Computed values

r²SCAN predicts that the Sn4Co(001) surface (I41/acd) (5.8 Å thick layer) has a mean distance to the nearest neighbour of 2.650 Å, a distance between the film's outermost nuclei of 2.748 Å and a shortest distance between two atoms of 2.650 Å.

PBEsol gives the (11-20) surface of Hf2AsP (P63/mmc) (3.7 Å film) a mean distance to the nearest neighbour of 2.531 Å, a distance between the film's outermost nuclei of 2.739 Å and a shortest distance between two atoms of 2.502 Å.

r²SCAN gives the ZnFe(110) surface (P4/mmm) (8.9 Å thick layer) a mean distance to the nearest neighbour of 2.516 Å, a distance between the film's outermost nuclei of 7.335 Å and a shortest distance between two atoms of 2.453 Å.

r²SCAN gives the Zn5La4Ca(110) surface (P4/mmm) (7.8 Å thick layer) a mean distance to the nearest neighbour of 3.135 Å, a distance between the film's outermost nuclei of 5.216 Å and a shortest distance between two atoms of 3.059 Å.

PBEsol gives a (100) surface slab of V4N3 (thickness ≈ 8 Å, Nb substituted for the outermost V) a mean distance to the nearest neighbour of 2.004 Å, a height between the outermost atoms of 7.572 Å and a distance from a replaced site to the nearest atom of the rest of the film of 2.019 Å.

r²SCAN predicts that the Cu13Ni2(001) surface (P-1) (13.9 Å thick layer) has a mean distance to the nearest neighbour of 2.452 Å, a distance between the film's outermost nuclei of 13.06 Å and a shortest distance between two atoms of 2.344 Å.

r²SCAN gives the Pt3Ca4(10-11) surface (R-3m) (8.3 Å thick layer) a mean distance to the nearest neighbour of 2.826 Å, a distance between the film's outermost nuclei of 7.280 Å and a shortest distance between two atoms of 2.742 Å.

HSE06 gives the GaSiO3(10-11) surface (P-31m) (10.1 Å thick layer) a mean distance to the nearest neighbour of 1.758 Å, a distance between the film's outermost nuclei of 9.052 Å and a shortest distance between two atoms of 1.673 Å.

r2SCAN+D3(BJ) predicts that a freestanding sheet of Bi5SbS4Te5 (Cm) (number of layers: 2) has a mean distance to the nearest neighbour of 2.857 Å, a height between the outermost atoms of 17.88 Å and a mean spacing of the layers of 10.12 Å.

r²SCAN gives the (010) facet of bowieite (rhodium(III) sulfide) (8.9 Å thick layer) a mean distance to the nearest neighbour of 2.290 Å, a distance between the film's outermost nuclei of 8.315 Å and a shortest distance between two atoms of 2.231 Å.

r²SCAN predicts that the (101) surface of U3Si (I4/mcm) (9.7 Å film) has a mean distance to the nearest neighbour of 2.736 Å, a distance between the film's outermost nuclei of 7.673 Å and a shortest distance between two atoms of 2.601 Å.

r²SCAN gives the Au4Sr5Ge(110) surface (P4/mmm) (10.6 Å thick layer) a mean distance to the nearest neighbour of 3.171 Å, a distance between the film's outermost nuclei of 8.337 Å and a shortest distance between two atoms of 3.100 Å.

HSE06 gives the MnInF3(100) surface (C2/m) (10.8 Å thick layer) (remark: not the ground state) a mean distance to the nearest neighbour of 2.087 Å, a distance between the film's outermost nuclei of 9.378 Å and a shortest distance between two atoms of 1.986 Å.

r²SCAN predicts that the (101) surface of BaIr2B2 (I4/mmm) (7.4 Å film) has a mean distance to the nearest neighbour of 2.228 Å, a distance between the film's outermost nuclei of 5.954 Å and a shortest distance between two atoms of 2.018 Å.

PBEsol predicts that the Heusler SnCo2Ti(110) surface (Fm-3m) (8.5 Å thick layer) has a mean distance to the nearest neighbour of 2.453 Å, a distance between the film's outermost nuclei of 6.870 Å and a shortest distance between two atoms of 2.362 Å.

r²SCAN gives the (100) surface of Fe2ZnAl (I-4m2) (5.4 Å film) a mean distance to the nearest neighbour of 2.555 Å, a distance between the film's outermost nuclei of 3.750 Å and a shortest distance between two atoms of 2.498 Å.

PBEsol gives the Cu7Co(010) surface (P21/m) (5.0 Å thick layer) a mean distance to the nearest neighbour of 2.395 Å, a distance between the film's outermost nuclei of 3.610 Å and a shortest distance between two atoms of 2.198 Å.

HSE06 gives the AuCsSe3(010) surface (C2/c) (13.1 Å thick layer) a mean distance to the nearest neighbour of 2.634 Å, a distance between the film's outermost nuclei of 11.68 Å and a shortest distance between two atoms of 2.360 Å.

r²SCAN predicts that the TcRb2Br2I4(001) surface (C2/m) (6.3 Å thick layer) has a mean distance to the nearest neighbour of 2.830 Å, a distance between the film's outermost nuclei of 3.272 Å and a shortest distance between two atoms of 2.507 Å.

r²SCAN gives the Al3NiSc3Si2(10-10) surface (P-62m) (22.7 Å thick layer) a mean distance to the nearest neighbour of 2.580 Å, a distance between the film's outermost nuclei of 21.49 Å and a shortest distance between two atoms of 2.483 Å.

r²SCAN predicts that the (11-20) surface of BaRh2Sb (R-3m) (4.5 Å film) has a mean distance to the nearest neighbour of 2.738 Å, a distance between the film's outermost nuclei of 2.360 Å and a shortest distance between two atoms of 2.588 Å.

PBEsol gives the (100) surface of Fe2Pd8Sb (C2/m) (20.0 Å film) a mean distance to the nearest neighbour of 2.589 Å, a distance between the film's outermost nuclei of 18.70 Å and a shortest distance between two atoms of 2.465 Å.

HSE06 gives the CuLaO3(010) surface (Ama2) (19.0 Å thick layer) a mean distance to the nearest neighbour of 1.940 Å, a distance between the film's outermost nuclei of 16.89 Å and a shortest distance between two atoms of 1.790 Å.

r²SCAN gives the CuAu2Sc3(110) surface (P4/mmm) (7.0 Å thick layer) a mean distance to the nearest neighbour of 2.796 Å, a distance between the film's outermost nuclei of 4.807 Å and a shortest distance between two atoms of 2.640 Å.